YSc2SbTe3 (P21/m) was studied in r2SCAN+rVV10, where its net moment equals 0.0 μB/atom.
Within r2SCAN+rVV10, AgH2As3O9 (P-1, no. 2) is found to have a net moment of 0.0 μB/atom.
HfRhGa2 (I4mm) was studied in r²SCAN, where its net moment equals 0.0 μB/atom.
Pd5InAs (P4/mmm, no. 123) was studied in r²SCAN, where its net moment equals 0.0 μB/atom.
LaMgPdSi2 (P4/nmm, no. 129) was studied in r²SCAN, where its net moment equals 0.0 μB/atom.
YCBr (C2/m) was studied in r2SCAN+rVV10, where its net moment equals 0.0 μB/atom.
Within r²SCAN, VCrB4 (P6/mmm, no. 191) is found to have a net moment of 0.0 μB/atom.
LiBeAs (P4/nmm, no. 129) was studied in r2SCAN+rVV10, where its net moment equals 0.0 μB/atom.
YTa3N6 (P21/m, no. 11) was studied in r2SCANh, where its net moment equals 0.0 μB/atom.
Within r²SCAN, Li2Cu3Zn (R-3m, no. 166) is found to have a net moment of 0.0 μB/atom.
Within PBEsol, Nb2PdSe6 (C2/m, no. 12) is found to have a net moment of 0.0 μB/atom.
LuPtP (P-6m2, no. 187) was studied in r²SCAN, where its net moment equals 0.0 μB/atom.
Within r²SCAN, Pt15AgB16 (Cm, no. 8) is found to have a net moment of 0.0 μB/atom.
cubic SrVO3 (Pm-3m, no. 221) was studied in r2SCAN+U, where its net moment equals 0.2 μB/atom.
La3TmCu28O48 (Fm-3, no. 202) was studied in r2SCAN+U (remark: 4f moments left out), where its net moment equals 0.0 μB/atom.
Ho2Au2In (P4/mbm, no. 127) was studied in r²SCAN (remark: 4f moments left out), where its net moment equals 0.0 μB/atom.